Ga8As7S [P-4m2], far pair by GFN1-xTB (tight binding) -> defect–defect interaction energy (negative if attractive) -0.070 eV
Na5MgAg2O4 [No. 1], middle dopant–dopant configuration by PBEsol (remark: doubtful: the reference from which the result counts may be unsound) -> defect–defect interaction energy (negative if attractive) -0.319 eV
Al7SnSe6S2 [Cm], far pair by r²SCAN+rVV10 (remark: doubtful: it includes the strain energy of another functional's geometry) -> defect–defect interaction energy (negative if attractive) -0.113 eV
Ge2AlSi13 [No. 1], distant dopant pair by PBEsol -> defect–defect interaction energy (negative if attractive) 0.028 eV
HfNb8N9 [No. 5], middle dopant–dopant configuration by r2SCAN -> defect–defect interaction energy (negative if attractive) 0.063 eV
ordered Ge4.5Si12.5P [No. 8], two solute atoms near each other by GFN1-xTB (tight binding) -> defect–defect interaction energy (negative if attractive) -0.561 eV
Si8Ge7S [No. 160], distant dopant pair by GFN1-xTB (tight binding) (remark: doubtful: the reference from which the result counts may be unsound) -> defect–defect interaction energy (negative if attractive) 1.634 eV
Ti6Si6C11As [Cm], close pair by PBEsol -> defect–defect interaction energy (negative if attractive) -0.695 eV
Be8SbTe7 [Fmm2], close pair by r2SCAN (remark: doubtful) -> defect–defect interaction energy (negative if attractive) -0.208 eV
Ca6Cu3Al19Sn2 [No. 35], middle dopant–dopant configuration by MACE-MPA-0 (machine-learned potential) -> defect–defect interaction energy (negative if attractive) -0.047 eV
Si6CN7 [No. 6], middle dopant–dopant configuration by PET-OMat-S (machine-learned potential) -> defect–defect interaction energy (negative if attractive) -0.104 eV
Hg9Zn9P2S16 [No. 8], two solute atoms near each other by LDA (remark: doubtful: it includes the strain energy of another functional's geometry) -> defect–defect interaction energy (negative if attractive) 0.258 eV
Mg6Zn6S5ClSe6 [Cm], close pair by PBEsol (remark: doubtful: it includes the strain energy of another functional's geometry) -> defect–defect interaction energy (negative if attractive) 0.033 eV
Bi7Sb [No. 166], distant dopant pair by LDA (remark: doubtful: it includes the strain energy of another functional's geometry) -> defect–defect interaction energy (negative if attractive) -0.006 eV
In8RuP6As3 [No. 8], middle dopant–dopant configuration by SevenNet-0 (machine-learned potential) -> defect–defect interaction energy (negative if attractive) -0.108 eV
GeSn3PO7 [No. 25], distant dopant pair by PET-OMat-S+D3(BJ) (machine-learned potential) -> defect–defect interaction energy (negative if attractive) 0.522 eV
Ge3Sc6Sb6As2Te19 [No. 157], middle dopant–dopant configuration by rVV10 -> defect–defect interaction energy (negative if attractive) -0.011 eV
CdIn6As4Sb3 [No. 1], distant dopant pair by PBEsol (remark: doubtful: it includes the strain energy of another functional's geometry) -> defect–defect interaction energy (negative if attractive) 0.072 eV
Sb4PTe5, 2D slab, two solute atoms near each other by PBE (remark: doubtful) -> defect–defect interaction energy (negative if attractive) 0.128 eV
Ge3Si3SeN7 [No. 146], two solute atoms near each other by MACE-MPA-0 (machine-learned potential) -> defect–defect interaction energy (negative if attractive) -1.778 eV
Ca8SCl15 [No. 8], distant dopant pair by PBE+D3(BJ) (remark: doubtful: the reference from which the result counts may be unsound) -> defect–defect interaction energy (negative if attractive) -0.456 eV
Sb2Se25 [No. 5], distant dopant pair by PBE (remark: doubtful: it includes the strain energy of another functional's geometry) -> defect–defect interaction energy (negative if attractive) -0.115 eV
MgAl7P8 [No. 42], two solute atoms near each other by PBEsol (remark: doubtful) -> defect–defect interaction energy (negative if attractive) 0.050 eV
Sn3Si15Ge16Sb2 [No. 8], middle dopant–dopant configuration by PBE -> defect–defect interaction energy (negative if attractive) 0.021 eV
Sc6Ga2CN7 [No. 166], middle dopant–dopant configuration by PBE -> defect–defect interaction energy (negative if attractive) -0.170 eV
B2Si13Sn15 [P1], far pair by PBE (remark: doubtful) -> defect–defect interaction energy (negative if attractive) -0.008 eV
Se8Cl [No. 1], two solute atoms near each other by PBE (remark: doubtful) -> defect–defect interaction energy (negative if attractive) -1.883 eV
Ge3Si8P [P1], middle pair by GFN1-xTB (tight binding) (remark: doubtful: the cells may differ in a second way, such as a distortion that only some of them made, so their differences needn't come from the stated change) -> defect–defect interaction energy (negative if attractive) -0.107 eV
In7Sb7S7P2Te12 [No. 1], middle dopant–dopant configuration by PBEsol+D3 (remark: doubtful: it includes the strain energy of another functional's geometry) -> defect–defect interaction energy (negative if attractive) 0.538 eV
Sc9Al6C2N13 [No. 8], two solute atoms near each other by MACE-MPA-0 (machine-learned potential) -> defect–defect interaction energy (negative if attractive) 0.034 eV
BiSi15 [No. 1], distant dopant pair by SCAN (remark: doubtful: it includes the strain energy of another functional's geometry) -> defect–defect interaction energy (negative if attractive) 0.070 eV
Si7Sb [R-3m], far pair by PBEsol -> defect–defect interaction energy (negative if attractive) 0.101 eV